Computed values

## BAlAsSb [#160]
PBE results
electron effective mass m*: 0.34 m0